CaGeO$_3$ (R-3), neutral V$_{\mathrm{Ca}}$ defect, supercell size: 40 atoms by LDA -> total spin moment m$_s$ of the cell 2 μ_B, highest spin moment of any atom 0.259 μ_B
H2MoO3Cl2 (Pmn21), Ta substituting for Mo, 1 in 4 by r2SCAN+rVV10 -> total spin moment m$_s$ of the cell 1 μ_B, highest spin moment of any atom 0.635 μ_B
normal spinel MgAl$_2$O$_4$, Mo$_{\mathrm{Mg}}$ defect, 1 of 8 replaced by LDA (remark: doubtful: the run may have ended in a false, metastable or unconverged electronic or spin state) -> total spin moment m$_s$ of the cell 0.000 μ_B, highest spin moment of any atom 0.000 μ_B
Ge$_2$N$_2$O (Cm), Ta$_{\mathrm{Ge}}$ defect, 1 of 12 replaced by PBEsol (remark: doubtful: it relaxed to a cell whose proportions differ from the given one's by over 8%) -> total spin moment m$_s$ of the cell 0.924 μ_B, highest spin moment of any atom 0.253 μ_B
scheelite-type SrMoO$_4$ (I4$_1$/a), Y$_{\mathrm{Mo}}$ defect, with 12.5% yttrium by PBEsol -> total spin moment m$_s$ of the cell 3 μ_B, highest spin moment of any atom 0.544 μ_B
YLuSc$_2$O$_6$ (R3), neutral V$_{\mathrm{Lu}}$ defect, supercell size: 40 atoms by PBEsol -> total spin moment m$_s$ of the cell 3 μ_B, highest spin moment of any atom 0.433 μ_B
CsKCl2F2 (I4mm), neutral Cl vacancy (5-fold site), 30-atom cell by GAM -> total spin moment m$_s$ of the cell 1.002 μ_B, highest spin moment of any atom 0.513 μ_B
chalcopyrite MgSiP$_2$, Rh$_{\mathrm{Mg}}$ defect, 1 of 16 replaced by DD-r2SCANH -> total spin moment m$_s$ of the cell 1 μ_B, highest spin moment of any atom 0.513 μ_B